First-principles data

| Compound | Symmetry | Functional | Magnetic moment [Bohr magnetons per atom] |
|---|---|---|---|
| RbNbO3 | P-31c | r2SCAN | 0.0 |